Calculations on a B atom (in BCl2; bonded to 2 Cl, and to O of the surface) of reacted BCl3 (split into BCl2 (on Mo and O) and Cl (on Mo)) on Mo(110), with half a layer of O in threefold hollows (2×1) (coverage 0.89 per nm²) with r²SCAN ΔSCF on r²SCAN+rVV10 geometries (remark: not checked against measurements; other products may be lower) yield a core-level B 1s binding-energy shift (relative to B bonded to 3 Cl in gaseous BCl3, after adding the adsorbate-free surface's work function) of -2.86 eV, an initial-state part of the B 1s shift (relative to B bonded to 3 Cl in gaseous BCl3, after adding the adsorbate-free surface's work function) of 0.00 eV and a final-state (screening) part of the B 1s shift (relative to B bonded to 3 Cl in gaseous BCl3, after adding the adsorbate-free surface's work function) of -2.86 eV.

Calculations on S on the N site in cubic BN (charge +1, atom: B with 3 N at 1.53 Å and 1 S at 1.78 Å, 1.8 Å from the defect) with r²SCAN ΔSCF (remark: such values missed their lab check, which had only other elements) yield a core-level B 1s binding-energy shift (relative to the perfect crystal) of 0.57 eV, an initial-state part of the B 1s shift (relative to the perfect crystal) of 0.74 eV and a final-state (screening) part of the B 1s shift (relative to the perfect crystal) of -0.17 eV.

Calculations on a B atom (in BCl2; bonded to 2 Cl, and to 3 Ru of the surface) of reacted BCl3 (split into BCl2 (on Ru) and Cl (on Ru)) on clean Ru(0001) (at a coverage of 0.99/nm²) with PBEsol ΔSCF on r²SCAN+rVV10 geometries (remark: not checked against measurements; other products may be lower) yield a core-level B 1s binding-energy shift (relative to B bonded to 3 Cl in gaseous BCl3, after adding the adsorbate-free surface's work function) of -4.45 eV.

Calculations on a B atom (in B2H5; bonded to 3 H and B, and to O of the surface) of the adsorbed product of the step O-H* + B2H6 → O-B2H5* + H2 on α-cristobalite SiO2(101) with 4.9 single silanols per nm² (coverage 0.61 per nm²) with HSE06 ΔSCF on r²SCAN+rVV10 geometries (remark: not checked against measurements; the product may have lower forms) yield a core-level B 1s binding-energy shift (relative to B bonded to 4 H and B in gaseous B2H6) of 0.91 eV.

Calculations on a B atom (in BCl2; bonded to 2 Cl, and to O of the surface) of reacted BCl3 (split into BCl2HO (with OH from the slab, with no bond to the surface) and Cl (on Si)) on Si(100)-(2×1), with one OH and one H on each dimer, and every OH on the same side of the row (coverage 0.85 per nm²) with r²SCAN ΔSCF on r²SCAN+rVV10 geometries (remark: not checked against measurements; other products may be lower) yield a core-level B 1s binding-energy shift (relative to B bonded to 3 Cl in gaseous BCl3) of -2.49 eV, an initial-state part of the B 1s shift (relative to B bonded to 3 Cl in gaseous BCl3) of -1.67 eV and a final-state (screening) part of the B 1s shift (relative to B bonded to 3 Cl in gaseous BCl3) of -0.82 eV.

With HSE06 ΔSCF on r²SCAN geometries, we obtain for a pair made of B at a substitutional site and As at a substitutional site in diamond (C) (charge 0, atom: B with 3 C at 1.55 Å and 1 As at 1.78 Å, part of the defect) (remark: such values missed their lab check, which had only other elements) a core-level B 1s binding-energy shift (relative to B on C's site at charge -1) of 1.08 eV.

With HSE06 ΔSCF on r²SCAN+rVV10 geometries, we obtain for a B atom (bonded to 3 Cl, and to N of the surface) of intact adsorbed BCl3 on amorphous Si3N4 with 4.3 NH2 and 4.3 NH per nm² (coverage 0.86 per nm²) (remark: not checked against measurements; one small patch, and a learned potential made the glass; the surface is metastable, as it has a lower form) a core-level B 1s binding-energy shift (relative to B bonded to 3 Cl in gaseous BCl3) of -3.75 eV.

Calculations on a B atom (bonded to 3 F, and to O of the surface) of intact adsorbed BF3 on bare, unpassivated (0001) surface of the α polymorph of Al2O3 (at a coverage of 0.73/nm²) with r²SCAN ΔSCF on r²SCAN+rVV10 geometries (remark: not checked against measurements; partly dissociated, with a bond stretched by over 18%) yield a core-level B 1s binding-energy shift (relative to B bonded to 3 F in gaseous BF3) of -3.23 eV, an initial-state part of the B 1s shift (relative to B bonded to 3 F in gaseous BF3) of -1.07 eV and a final-state (screening) part of the B 1s shift (relative to B bonded to 3 F in gaseous BF3) of -2.16 eV.

Calculations on a pair made of B on the Si site and B on the Si site in 4H-SiC (4H polytype, charge 0, on the Si site with 4 C at 1.89 to 1.90 Å, atom: B with 4 C at 1.60 to 1.98 Å, part of the defect) with PBEsol ΔSCF on r²SCAN geometries (remark: such values missed their lab check, which had only other elements) yield a core-level B 1s binding-energy shift (relative to B on Si's site at charge -1) of 0.40 eV.

With r²SCAN ΔSCF on r²SCAN+rVV10 geometries, we obtain for a B atom (in BCl; bonded to Cl, and to 2 O of the surface) of reacted BCl3 (split into BCl (on O) and 2 × Cl (on Zn)) on hydroxylated wurtzite ZnO(0001) (5.6 bridging OH/nm²) (at a coverage of 0.92/nm²) (remark: not checked against measurements; the slab has an unscreened polarization field; other products may be lower) a core-level B 1s binding-energy shift (relative to B bonded to 3 Cl in gaseous BCl3) of -4.17 eV, an initial-state part of the B 1s shift (relative to B bonded to 3 Cl in gaseous BCl3) of -3.51 eV and a final-state (screening) part of the B 1s shift (relative to B bonded to 3 Cl in gaseous BCl3) of -0.66 eV.

Calculations on a B atom (bonded to 3 Cl, and to Si of the surface) of intact adsorbed BCl3 on bare C54-TiSi2(001) (coverage 0.64 per nm²) with RPBE ΔSCF on r²SCAN+rVV10 geometries (remark: not checked against measurements; the thin slab distorts; the surface is metastable, as it has a lower form) yield a core-level B 1s binding-energy shift (relative to B bonded to 3 Cl in gaseous BCl3, after adding the adsorbate-free surface's work function) of -4.56 eV.

With r²SCAN ΔSCF on HSE06+D3(BJ) geometries, we obtain for a B atom (bonded to 3 N at 1.44 Å; 5.1 Å into the h-BN from the interface) in a stack of h-BN on monolayer WSe2 (remark: atoms' shifts narrowly missed their lab check; one small model of the interface) a core-level B 1s binding-energy shift (relative to the mean line inside the h-BN) of 0.00 eV.

With r²SCAN ΔSCF, we obtain for B on Ga's site next to a vacancy of N in wurtzite GaN (space group P63mc) (charge +3, atom: B with 3 N at 1.52 to 1.53 Å, part of the defect) (remark: such values missed their lab check, which had only other elements) a core-level B 1s binding-energy shift (relative to B on Ga's site at charge 0) of 0.92 eV, an initial-state part of the B 1s shift (relative to B on Ga's site at charge 0) of 0.88 eV and a final-state (screening) part of the B 1s shift (relative to B on Ga's site at charge 0) of 0.04 eV.

Calculations on a pair made of a N self-interstitial and B on the Al site in wurtzite AlN (space group P6_3mc) (charge +3, atom: B with 3 N at 1.45 to 1.48 Å, part of the defect) with HSE06 ΔSCF on r²SCAN geometries (remark: such values missed their lab check, which had only other elements) yield a core-level B 1s binding-energy shift (relative to B on Al's site at charge 0) of 1.77 eV.

Calculations on a B atom (bonded to 3 Cl, and to 3 W of the surface) of intact adsorbed BCl3 on bare W(110) (coverage 0.88 per nm²) with RPBE ΔSCF on r²SCAN+rVV10 geometries (remark: not checked against measurements; at best metastable, as a reacted form is lower) yield a core-level B 1s binding-energy shift (relative to B bonded to 3 Cl in gaseous BCl3, after adding the adsorbate-free surface's work function) of -3.25 eV.

Calculations on a B atom (in B2H6; bonded to 3 H, and to O of the surface) of reacted B2H6 (rearranged) on hydroxylated (-111) face of monoclinic-phase HfO2 bearing 2.3 terminal and 2.3 bridging OH groups per square nanometer (at a coverage of 0.76/nm²) with r²SCAN ΔSCF on r²SCAN+rVV10 geometries (remark: not checked against measurements; other products may be lower) yield a core-level B 1s binding-energy shift (relative to B bonded to 4 H and B in gaseous B2H6) of -1.18 eV, an initial-state part of the B 1s shift (relative to B bonded to 4 H and B in gaseous B2H6) of 0.57 eV and a final-state (screening) part of the B 1s shift (relative to B bonded to 4 H and B in gaseous B2H6) of -1.75 eV.

Calculations on a B atom (in B2H5; bonded to 3 H and B, and to Ni and Al of the surface) of reacted B2H6 (split into B2H5 (on Al and Ni) and H (on Ni)) on clean NiAl(110) (at a coverage of 1.08/nm²) with RPBE ΔSCF on r²SCAN+rVV10 geometries (remark: not checked against measurements; other products may be lower) yield a core-level B 1s binding-energy shift (relative to B bonded to 4 H and B in gaseous B2H6, after adding the adsorbate-free surface's work function) of -3.35 eV.

With r²SCAN ΔSCF on r²SCAN+rVV10 geometries, we obtain for a B atom (in B2H6; bonded to 3 H, and to O of the surface) of reacted B2H6 (rearranged) on clean (-111) face of ZrO2 in the monoclinic phase (at a coverage of 0.75/nm²) (remark: not checked against measurements; other products may be lower) a core-level B 1s binding-energy shift (relative to B bonded to 4 H and B in gaseous B2H6) of -1.36 eV, an initial-state part of the B 1s shift (relative to B bonded to 4 H and B in gaseous B2H6) of 0.49 eV and a final-state (screening) part of the B 1s shift (relative to B bonded to 4 H and B in gaseous B2H6) of -1.85 eV.

With RPBE ΔSCF on r²SCAN+rVV10 geometries, we obtain for a B atom (in B2H6; bonded to 3 H, and to N and Ta of the surface) of reacted B2H6 (rearranged) on bare, distorted (100) surface of cubic TaN (at a coverage of 0.65/nm²) (remark: not checked against measurements; the thin slab distorts; the surface is metastable, as it has a lower form; the slab is probably too thin, so it may be 0.4 eV off; other products may be lower) a core-level B 1s binding-energy shift (relative to B bonded to 4 H and B in gaseous B2H6, after adding the adsorbate-free surface's work function) of -2.94 eV.